First-principles data

When Pd substituting for C (PdC) in 4H-carborundum (4H phase, 1×10²⁰ cm⁻³ neutral defects on C h sites) is calculated with PBEsol (partly with r2SCAN force constants) + T-matrix and Boltzmann transport (remark: the same calculation in r2SCAN missed its lab check; from a small supercell, whose images affect the defect strongly), the mean phonon-defect scattering rate from the force-constant change alone (2 THz) is 0.53 ns⁻¹, the mean phonon-defect scattering rate from the force-constant change alone (3 THz) is 3.4 ns⁻¹, the mean phonon-defect scattering rate from the force-constant change alone (4 THz) is 17 ns⁻¹, the mean phonon-defect scattering rate from the force-constant change alone (6 THz) is 180 ns⁻¹, the mean phonon-defect scattering rate from the force-constant change alone (8 THz) is 150 ns⁻¹ and the mean phonon-defect scattering rate from the force-constant change alone (12 THz) is 110 ns⁻¹.
We ran r2SCAN ΔSCF on an O atom (of a hydroxyl; neighbours Ga at 1.89 Å (which has 4 O), In at 2.23 Å (6 O); H at 0.975 Å; 0.98 Å from the defect) at interstitial H (charge +1; as a hydroxyl; nearest metals Ga at 2.5 Å, In at 2.7 Å, In at 3.0 Å, Zn at 3.0 Å and Ga at 3.1 Å) in amorphous In-Ga-Zn oxide (In:Ga:Zn = 1:2:1) (remark: a learned potential made the glass; without the cell's charged background, about 0.2 eV higher per unit of positive charge) and found that its core-level O 1s binding-energy shift (relative to its element's mean in the defect-free film) is 1.72 eV.
When the reaction O-SiH2(SiH3)* + NH3 → O-SiH2(NH2)* + SiH4 (co-reactant's ligand exchange; following O-H* + Si3H8 → O-SiH2(SiH3)* + SiH4; the grafted Si is bonded to one O of the surface) on α-cristobalite SiO$_2$(101) surface with 4.9 single silanol groups/nm² (cell area 1.63 nm²) is calculated with r2SCAN+rVV10, the highest occupied level of the slab (after the step, with any gaseous product gone, relative to vacuum) is -6.45 eV, the lowest unoccupied level of the slab (after the step, with any gaseous product gone, relative to vacuum) is -1.46 eV and the change in the cell's outward dipole (after the step, with any gaseous product gone, from the surface before the step) is 0.09 e Å.
When an ordered monolayer of the thiol C7H8S (R-SH → RS* + H*, R = benzyl, H* on a surface anion) on adsorbate-free rutile-type SnO$_2$(110) (coverage 4.66 molecules nm⁻², 2 per surface cell) is calculated with rev-vdW-DF2 (remark: this kind of calculation missed its lab check; sensitive to the slab's thickness; such tilts were far too large), the mean tilt of the tails from the surface normal is 13 degrees.
We ran r2SCAN + one-dimensional multiphonon theory with HSE06 coupling on vanadium (V, which isn't a vacancy) on Y's site in cubic Y2O3 (Ia-3) (on the Y site with 6 O neighbours at a mean 2.28 Å, net spin 1 μB at charge +1 and 2 μB at charge 0) (remark: a real capture probably passes through an excited state; the host also self-traps holes; such values missed their lab check badly, and real capture can be far faster) and found that its direct multiphonon capture cross-section at 300 K (hole capture at charge 0) is 3e-18 cm².
When oxygen vacancy in amorphous indium–titanium oxide (In:Ti atomic ratio 5:1) (averaged over sites) is calculated with DD-PBE0 + transition-state theory with r2SCAN prefactors (remark: a learned potential made the glass; not checked against measurements), the log10 of the lowest-barrier hop's rate per second (charge +2, the vacancy moves, at 100 °C) is 5.5 and the log10 of the lowest-barrier hop's rate per second (charge +2, the vacancy moves, at 250 °C) is 7.6.
We ran ωB97X-D3(BJ) on a reaction intermediate for the protolytic cleavage MoO(NH$_2$)$_2$Cl$_2$ + NH$_3$ → MoO(NH$_2$)$_3$Cl + HCl (gas phase) (singlet PES, new Mo–N bond alongside the initial H–N bond, without any other reacting bonds) and found that its entropy at 298 K and 1 bar relative to the separated reactants is -147.5 J/(mol K) and its total Hirshfeld charge on the first reactant's atoms is -0.13 e.
When a free-standing (101)-oriented anatase TiO$_2$ film (I41/amd, 6 cation layers thick) (2×1 cell, bare, 2 Y on Ti sites and 1 O vacancy per 39 Å² cell, dopants in the middle layers) is calculated with LDA on r2SCAN+rVV10 geometries (remark: not checked against measurements), the solution energy (taking up bixbyite Y2O3 and giving off rutile TiO2) is 1.152 eV per Y and the magnitude of the change on doping in the vacuum-level step is 0.16 eV.
We ran r2SCAN meta-GGA on Si substituting for Ga at an undissociated screw dislocation in gallium(III) phosphide (#216) (Burgers vector 1/2⟨110⟩, line along ⟨110⟩, core structure: glide set, reconstructed with a double period, one defect per 15.4 Å of line) (remark: this method missed its lab check in Si) and found that its binding energy to the dislocation (positive if they attract, charge +1) is 0.19 eV.
When vanadium substituting for Al in corundum (aluminium oxide) (charge 0, spin 1, about C3 symmetry, nucleus: Al with 6 O at 1.85 to 1.99 Å, 2.69 Å from the atom with the most spin) is calculated with HSE06 hybrid DFT, the quadrupole coupling eQVzz/h of ²⁷Al is 2.79 MHz, the field-gradient asymmetry η is 0.00 and the net spin on the atom (in its Voronoi cell) is 0.001 electrons.
When the W/o-ZrO$_2$/W stack in short circuit ((001)-oriented Pca2_1 film, (110)-oriented metal) (8 cation planes thick, bcc W strained to fit the film, abrupt single-domain model, polarization counted from cubic fluorite, with 1 O added for each outermost cation at its top interface, polarized toward the top interface) is calculated with LDA on r2SCAN+rVV10 geometries (remark: the same calculation in HSE06 missed its lab check), the electron barrier (interface that the polarization points away from) is 1.24 eV, the electron barrier (interface that the polarization points toward) is 1.05 eV, the hole barrier (interface that the polarization points away from) is 2.56 eV and the hole barrier (interface that the polarization points toward) is 2.75 eV.
We ran DD-r2SCAN on a S–S defect pair (SO–SO) in monoclinic hafnium dioxide (lowest-energy configuration for each charge state) (remark: not checked against measurements) and found that its relaxation volume (charge 0) is 6.1 Å³, its slope of the formation energy with tensile biaxial strain in the (001) plane (charge 0) is -520 meV/% and its slope of the formation energy with tensile strain under uniaxial stress along [100] (charge 0) is -29 meV/%.
We ran r2SCAN ΔSCF on r2SCAN+rVV10 geometries on an O atom (bonded to 2 O, and to Zr of the surface) of intact adsorbed O3 on clean m-ZrO$_2$(-111) (0.75 nm⁻² coverage) (remark: its lab check passed, but had no case like this) and found that its initial-state part of the O 1s shift (relative to the substrate's own line) is 4.43 eV.
When an isolated In adatom at the B-type step (triangular microfacet) on Cu(111) is calculated with transition-state theory on PBEsol with r2SCAN+rVV10's prefactor (remark: the same calculation in r2SCAN+rVV10 missed its lab check on barriers; the prefactor is assumed, and may be tenfold off), the rate per path of descending the step by exchange (25 °C) is 2.3e+08 s⁻¹, the rate per path of descending the step by exchange (100 °C) is 1.2e+09 s⁻¹, the rate per path of descending the step by exchange (250 °C) is 8e+09 s⁻¹ and the rate per path of descending the step by exchange (400 °C) is 2.3e+10 s⁻¹.
When gaseous SeHEt (name: ethylhydridoselenium) is calculated with binary-encounter-Bethe (BEB) theory on G0W0 levels//ωB97X-D3(BJ) (remark: not checked against measurements), the total electron-impact ionization cross section at 70 eV is 11.0 Å², the total electron-impact ionization cross section at 100 eV is 10.4 Å², the total electron-impact ionization cross section at 200 eV is 7.86 Å², the total electron-impact ionization cross section at 500 eV is 4.45 Å² and the total electron-impact ionization cross section at 1000 eV is 2.66 Å².
When O interstitial close to the Si(001)/Si$_2$N$_2$O interface (0.6 Å from interface 2 into the Si, q = 0: bonded to 2 Si, q = -2: bonded to 2 Si) is calculated with r2SCAN meta-GGA (remark: one site in one model; shallow levels aren't counted; the defect moves or rebonds away from this site), the stable charge across the gap of Si is 0.00 e.